Simulation summary

At the r2SCAN level, a dangling bond on a twofold-coordinated N atom (two Si neighbors) close to the SiO2/Si3N4 interface (z = 6.0 Å into amorphous Si3N4, with z = 0 at interface 2) (remark: one site in one model; one charge is only metastable; the glass itself may hold the carrier; the same calculation in HSE06 missed its lab check) shows a transition level above valence band of amorphous Si3N4 (+1/0) of -0.66 eV.